Computed values

According to DD-PBE0, Cl_O in a-InGaZnO4 (cooling rate 270 K/ps) (in place of an O atom that was bonded to Ga at 1.82 and 1.84 Å and In at 2.31 Å, Fermi level at the bottom of the conduction band, with 1/2 Cl2 and 1/2 O2 as references) (remark: a learned potential made the glass; not checked against measurements; one site in one model; may include the glass's own relaxation; includes a lasting rearrangement of the glass) has a formation energy in charge state -1 of 2.59 eV.

According to rev-vdW-DF2, NH2NH adsorbed on (0001)-oriented ruthenium after prior adsorption of 1.3 C₅H₅ groups per nm² (1.59 nm² of surface per periodic cell) (remark: this method missed its lab check on clean surfaces) has a formation energy with NH3(g) and H2(g) as reference states of 0.28 eV.